DFT results

In2AlF6 (space group C2/m) by PET-MAD-S 1.6 (machine-learned potential) → volume 13.8 Å3/atom